Simulation summary

gas-phase dissociative electron attachment e⁻ + Rh(thd)(CO) → Rh(thd)⁻ + CO, thd: 2,2,6,6-tetramethyl-3,5-heptanedionato / PBE0-D3(BJ)//ωB97X-D3(BJ) (remark: not checked against measurements; a ground state's spin is unsure) / thermochemical reaction threshold ΔE(0 K) 1.71 eV
the gas-phase dissociative ionization e⁻ + GeBr3 → GeBr2 + Br⁺ + 2 e⁻ / CCSD(T)//ωB97X-D3(BJ) (remark: not checked against measurements) / thermochemical reaction threshold ΔE(0 K) 13.09 eV
gas-phase EI fragmentation pathway RuOBr4 + e⁻ → RuBr4 + O⁺ + 2e⁻ / CCSD(T)//ωB97X-D3(BJ) (remark: not checked against measurements; some of this molecule's thresholds have a large triples correction) / thermochemical reaction threshold ΔE(0 K) 17.04 eV
dissociative attachment process e + BF2Br → Br⁻ + BF2 in the gas phase / CCSD(T)//ωB97X-D3(BJ) (remark: not checked against measurements) / thermochemical reaction threshold ΔE(0 K) 1.11 eV
fragmentation of gaseous Mo(NH2)2 into Mo(NH2) and NH2⁻ upon electron capture / ωB97M-V//ωB97X-D3(BJ) (remark: not checked against measurements; a structure keeps a stray imaginary mode) / thermochemical reaction threshold ΔE(0 K) 2.93 eV
the gas-phase ion-pair formation e⁻ + WH2Cl3 → WH2Cl2⁺ + Cl⁻ + e⁻ / r2SCAN-D4//ωB97X-D3(BJ) (remark: not checked against measurements; a structure keeps a stray imaginary mode) / thermochemical reaction threshold ΔE(0 K) 8.23 eV
gas-phase dissociative electron attachment e⁻ + Hacac → CH3C(OH)CHCO + CH3⁻, parent molecule: acetylacetone (enol) / PBE0-D3(BJ)//ωB97X-D3(BJ) (remark: not checked against measurements) / thermochemical reaction threshold ΔE(0 K) 3.82 eV
gas-phase dissociative ionization e⁻ + W(O)Me → WO + CH3⁺ + 2 e⁻ / B2GP-PLYP-D3(BJ)//ωB97X-D3(BJ) (remark: not checked against measurements; a ground state's spin is unsure) / thermochemical reaction threshold ΔE(0 K) 12.40 eV
ion-pair production in the gas phase (e + AlCl3(PH3) → PH3⁺ + AlCl3⁻ + e) / ωB97M-V//ωB97X-D3(BJ) (remark: not checked against measurements) / thermochemical reaction threshold ΔE(0 K) 9.34 eV
reaction SiHI2(g) + e⁻ → SiHI⁻(g) + I(g) / ωB97M-V//ωB97X-D3(BJ) (remark: not checked against measurements) / thermochemical reaction threshold ΔE(0 K) 0.32 eV
gas-phase ion-pair formation e⁻ + n-C4H10 → nBu⁺ (rearranged) + H⁻ + e⁻, parent molecule: butane / B2GP-PLYP-D3(BJ)//ωB97X-D3(BJ) (remark: not checked against measurements) / thermochemical reaction threshold ΔE(0 K) 10.74 eV
gas-phase DEA pathway of Co(CO)3(NO) with Co(CO)2(NO)⁻ as the ionic fragment and CO as the neutral fragment / r2SCAN-D4//ωB97X-D3(BJ) (remark: not checked against measurements) / thermochemical reaction threshold ΔE(0 K) -0.12 eV
the gas-phase dissociative ionization e⁻ + HfF(NMe2)3 → HfF(NMe2)2⁺ + NMe2 + 2 e⁻ / r2SCAN-D4//ωB97X-D3(BJ) (remark: not checked against measurements) / thermochemical reaction threshold ΔE(0 K) 9.85 eV
polar dissociation of an isolated CFCl2Br molecule to CFClBr⁺ and Cl⁻ by electron impact / r2SCAN-D4//ωB97X-D3(BJ) (remark: not checked against measurements) / thermochemical reaction threshold ΔE(0 K) 7.58 eV
gas-phase ion-pair formation e⁻ + SiH2(thf) → SiH(thf)⁺ + H⁻ + e⁻, thf: tetrahydrofuran / CCSD(T)//ωB97X-D3(BJ) (remark: not checked against measurements) / thermochemical reaction threshold ΔE(0 K) 8.20 eV
gas-phase dissociative electron attachment e⁻ + ZrCl3(Me-amd) → ZrCl3 + Me-amd⁻, Me-amd: N,N'-dimethylacetamidinato / PBE0-D3(BJ)//ωB97X-D3(BJ) (remark: not checked against measurements) / thermochemical reaction threshold ΔE(0 K) 3.06 eV
SiCl3⁺ + SiCl3CH2 + 2e⁻ fragmentation channel of gas-phase CH2(SiCl3)2 under electron impact, parent molecule: bis(trichlorosilyl)methane / r2SCAN-D4//ωB97X-D3(BJ) (remark: not checked against measurements) / thermochemical reaction threshold ΔE(0 K) 11.57 eV
gas-phase dissociative ionization e⁻ + InMe2(SiCl3) → InMe2⁺ + SiCl3 + 2 e⁻ / B2GP-PLYP-D3(BJ)//ωB97X-D3(BJ) (remark: not checked against measurements) / thermochemical reaction threshold ΔE(0 K) 8.63 eV
the gas-phase dissociative ionization e⁻ + GeClI2 → GeClI⁺ + I + 2 e⁻ / r2SCAN-D4//ωB97X-D3(BJ) (remark: not checked against measurements) / thermochemical reaction threshold ΔE(0 K) 10.43 eV
the gas-phase dissociative ionization e⁻ + InMe(NMe2) → In(NMe2) + CH3⁺ + 2 e⁻ / ωB97M-V//ωB97X-D3(BJ) (remark: not checked against measurements) / thermochemical reaction threshold ΔE(0 K) 10.56 eV
gas-phase EI fragmentation pathway B(SiCl3)Cl2 + e⁻ → B(SiCl3)Cl + Cl⁺ + 2e⁻ / r2SCAN-D4//ωB97X-D3(BJ) (remark: not checked against measurements) / thermochemical reaction threshold ΔE(0 K) 17.99 eV
gas-phase dissociative electron attachment e⁻ + MoOCl(NEt2) → MoOCl + NEt2⁻ / r2SCAN-D4//ωB97X-D3(BJ) (remark: not checked against measurements; a ground state's spin is unsure) / thermochemical reaction threshold ΔE(0 K) 2.67 eV
gas-phase dissociative electron attachment e⁻ + PH2(NEt2) → PH2⁻ + NEt2 / CCSD(T)//ωB97X-D3(BJ) (remark: not checked against measurements) / thermochemical reaction threshold ΔE(0 K) 1.54 eV
the gas-phase dissociative electron attachment e⁻ + SiMe2F2 → SiMe2F⁻ + F / PBE0-D3(BJ)//ωB97X-D3(BJ) (remark: not checked against measurements) / thermochemical reaction threshold ΔE(0 K) 5.74 eV
dissociative ionization of gaseous SrS by electron impact to form Sr⁺ + S + 2 e⁻ / B2GP-PLYP-D3(BJ)//ωB97X-D3(BJ) (remark: not checked against measurements) / thermochemical reaction threshold ΔE(0 K) 9.15 eV
gas-phase ion-pair formation e⁻ + GeCl3(OEt) → GeCl2(OEt)⁺ + Cl⁻ + e⁻ / ωB97M-V//ωB97X-D3(BJ) (remark: not checked against measurements) / thermochemical reaction threshold ΔE(0 K) 8.20 eV
gas-phase ion-pair formation e⁻ + RhCp(py) → RhCp⁻ + pyridine⁺ + e⁻, py: pyridine / r2SCAN-D4//ωB97X-D3(BJ) (remark: not checked against measurements) / thermochemical reaction threshold ΔE(0 K) 10.32 eV
gas-phase DEA pathway of GeH(NH2)3 with GeH(NH2)2⁻ as the ionic fragment and NH2 as the neutral fragment / ωB97M-V//ωB97X-D3(BJ) (remark: not checked against measurements) / thermochemical reaction threshold ΔE(0 K) 2.25 eV
reaction SiF2Cl2(g) + e⁻ → SiFCl2⁻(g) + F(g) / CCSD(T)//ωB97X-D3(BJ) (remark: not checked against measurements) / thermochemical reaction threshold ΔE(0 K) 4.04 eV
gas-phase dissociative electron attachment e⁻ + ZnMeI → ZnI + CH3⁻ / CCSD(T)//ωB97X-D3(BJ) (remark: not checked against measurements) / thermochemical reaction threshold ΔE(0 K) 3.10 eV
the gas-phase dissociative electron attachment e⁻ + Ta(NtBu)H → Ta(NtBu)⁻ + H / CCSD(T)//ωB97X-D3(BJ) (remark: not checked against measurements; a ground state's spin is unsure; lacks the spin-orbit correction; spin-contaminated) / thermochemical reaction threshold ΔE(0 K) 1.95 eV
gas-phase dissociative electron attachment e⁻ + Mg(vinyl)2 → Mg(vinyl) + C2H3⁻ / ωB97M-V//ωB97X-D3(BJ) (remark: not checked against measurements) / thermochemical reaction threshold ΔE(0 K) 2.45 eV